DFT results

Formula, Symmetry, Case, Functional, Electron effective mass m* [mₑ]
hafnium silicate, "Cmmm, orthorhombic", under an applied pressure of 3 GPa, r²SCAN, 0.57